| Formula | Symmetry | System | Theory | Remark | Result |
|---|---|---|---|---|---|
| Al substituting for Ni at the Σ9 (221)[1-10] symmetric tilt grain boundary in CsCl-type NiAl | - | one antisite atom per 0.74 nm² | RPBE | not checked against measurements | solute binding energy at the most stable site relative to a substitutional site in bulk NiAl, negative if bound -1.12 eV |
| NH2/NH-terminated amorphous Si3N4 (4.3 NH2/nm², 4.3 NH/nm²) | - | reaction N-H* + HfI4 → N-HfI3* + HI, A = 1.16 nm², P = 10 Pa | transition-state theory on ωB97M-V//r2SCAN+rVV10 | r2SCAN+rVV10 missed its lab check on sticking probabilities; its edge-sharing tetrahedra may be unusually reactive; one patch of a glass that a learned potential made; the slab has a lower form | log10 of the fraction of impinging molecules that react at 250 °C 0.0 |
| *Ta(C2H5)Br4 → *Ta(C2H4)Br4 + *H on Al3Ta(110) (Al-terminated) | - | - | harmonic transition-state theory on optB88-vdW//rev-vdW-DF2 | the same calculation in rev-vdW-DF2 missed its lab check on barriers; the barrier may be too low, as DFT didn't follow the whole path | log10(k_f/s⁻¹) at 200 °C 7.6; log10(k_f/s⁻¹) at 300 °C 8.5; log10(k_f/s⁻¹) at 400 °C 9.1; lg(k_rev/s⁻¹) at 300 °C, site-normalised, unit coverages 10.8 |
| first transition state in the aqueous oxidation of the Ge-Si bond of GeH2-Si on an edge of a ten-atom cage cut from silicon and capped with H, as on a (100) face, with Si elsewhere (a cluster model of SiGe) by HO2⁻ | - | 3 further explicit waters, etchant at 1 mol/L, multistep oxidation; at this point: Si-O forms | ωB97M-V/SMD//B3LYP-D4 | - | Wiberg bond index of the Ge–Si bond to the leaving group 0.97; central Ge atomic charge (IAO) 0.09 e; IAO charge on the leaving Si 0.19 e |
| h-BN | P63/mmc | interstitial Ta | r2SCAN+rVV10 with HSE06 band edges | a lower state may be missing; such peaks were too low in GaN | photoluminescence peak energy for radiative recombination of a valence-band hole with the defect in charge state 0 2.51 eV |
| zinc-blende GaAs | F-43m | interstitial Al, charge +3, no free-carrier scattering, 1e20 defects/cm³ | HSE06 (partly with r2SCAN force constants) + T-matrix and Boltzmann transport | the same calculation in r2SCAN missed its lab check on dopants that give free carriers; the defect's scattering is probably a little low | lattice thermal conductivity κ_L at 200 K 39.1 W/(m·K); lattice thermal conductivity κ_L at 400 K 21.5 W/(m·K); lattice thermal conductivity κ_L at 600 K 15.1 W/(m·K) |
| Li2CdPb | Fm-3m | r2SCAN structure | r2SCAN + Boltzmann transport with a constant mean free path | not checked against measurements | three-axis average of the transverse orbital MR at a field-mean free path product of 100 T nm 1.2 %; three-axis average of the transverse orbital MR at a field-mean free path product of 1000 T nm 39 %; longitudinal orbital magnetoresistance Δρ/ρ at Bℓ = 100 T nm, averaged over three axes 0.91 %; longitudinal orbital magnetoresistance Δρ/ρ at Bℓ = 1000 T nm, averaged over three axes 19 % |
| bare Mo(110) | - | reaction Ru(tmm)(CO)3 → C7H5O3Ru* + H* (by C-H scission; Ru(tmm)(CO)3 = tricarbonyl(trimethylenemethane)ruthenium) at a full inhibitor layer of ethanol (bound by EtOH → C2H5O* + ½ H2; 5.9 per nm²), less one molecule per cell,, 1.54 nm² cell, gas at 10 Pa | transition-state theory on r2SCAN+rVV10 | not checked against measurements; a lower path may exist; assumes that the H is carried off; from a constrained structure, not a true saddle; the inhibitors move aside, over an unknown barrier; the reference layer relaxed to a lower form; the top may be a constrained point on the way into the layer; with estimated vibrations | lg(r_net / s⁻¹) per site, competing pathways excluded, T = 150 °C -6.8; lg(r_net / s⁻¹) per site, competing pathways excluded, T = 250 °C -5.8; lg(r_net / s⁻¹) per site, competing pathways excluded, T = 350 °C -5.1 |